compound, symmetry, system, method, remark, electron affinity (EA) [eV]
Gd2S3-type Sc₂O₃(100) slab, -, 5.6 Å thick film, PBEsol, -, 3.3
Rb₂CaZn₂Se₄(010) slab, #12, 8.2 Å thick film, HISS, -, 2.6
Ag₃PTe₄(100) slab, #31, 4.3 Å thick film, HSE06, -, 3.8
BaSi₂, -, "(010) film, around 8 Å in thickness", r²SCAN, -, 3.5
LaLuO₃(112̄0) slab, #156, 5.6 Å thick film, r²SCAN, -, 1.2
KSrRhH₆(110) slab, #216, 8.1 Å thick film, rev-vdW-DF2, -, 2.3
WSTe, #6, "sheet, thickness of 2 layers", rVV10, -, 4.0
Na₂CN₂(100) slab, #12, 9.5 Å thick film, HSE06, -, 1.4
Cd₅Se₄Te(100) slab, #82, 19.5 Å thick film, HSE06, -, 4.7
Ca2FeReO6, P21/c, "(010) surface, 11.1 Å film", LDA, doubtful, 4.3
InGa4As4Sb, Imm2, "(010) surface, 8.3 Å film", r²SCAN, -, 3.9
Mn₂ZrWO₈(010) slab, #65, 7.0 Å thick film, r²SCAN+rVV10, not the ground state, 5.6
RbAgS₃, -, "(001) film, thickness: approx. 10 Å, indexing: ordered cell, substitution: Se for outermost S", vdW-DF2, -, 3.6
BaMnP₂S₈(112̄0) slab, #147, 8.7 Å thick film, r²SCAN, -, 5.9
Cs₂Sb₂Al₂O₇(101̄1) slab, #164, 8.7 Å thick film, r²SCAN, -, 2.4
ErTlSe2, R-3m, "(11-20) surface, 4.1 Å film", PBEsol, doubtful: the smearing may have much effect on the result, 5.2
Sr2HfS4, Pbam, "(100) surface, 18.2 Å film", PBEsol, -, 3.7
BeH₂(110) slab, #122, 11.1 Å thick film, HSE06, -, 3.1
RbNaTlBi(112̄0) slab, #160, 7.9 Å thick film, LDA, -, 2.5
SrZn₂F₆(010) slab, #12, 6.0 Å thick film, HSE06, -, 2.0
Tl₂ReCl₂Br₄(001) slab, #12, 11.8 Å thick film, r²SCAN, not the ground state, 4.7
RbKMgH₄(100) slab, #107, 8.1 Å thick film, r²SCAN+rVV10, -, 0.5
Sr2AuSb, Fm-3m, "(110) surface, 11.0 Å film", PBEsol, -, 2.9
CeTi₂O₆(112̄0) slab, #162, 5.1 Å thick film, HSE06, -, 4.3